Computed values

Calculations on the (110) surface of SnGe in F-43m (8.6 Å film, hydrogen-capped) with GGA-PBE yield a calculated lowest direct band-gap energy E_dir of 0.893 eV.

With LDA, we obtain for ZrGeSi4N8 in Pm a calculated bandgap of 2.59 eV.